* Tl2UCl5F [Cm]: DFT-HSE06 theoretical smallest direct gap 3.40 eV
* RbMgPuBr6 [P-31c]: r²SCAN+U mean atoms-in-molecules (AIM) charge on Rb 0.88 e, mean atoms-in-molecules (AIM) charge on Mg 1.72 e, mean atoms-in-molecules (AIM) charge on Pu 1.96 e, mean atoms-in-molecules (AIM) charge on Br -0.76 e